DFT results

With r²SCAN, we obtain for P hopping between interstitial positions in cubic Ta (Im-3m) (at the highest saddle for diffusion in three dimensions, P next to 8 Ta) a minimum P-Ta distance of 2.33 Å, a separation of the phosphorus atom from the closest ideal P-neighboring tantalum lattice site of 1.85 Å and a jump length of P of 1.65 Å.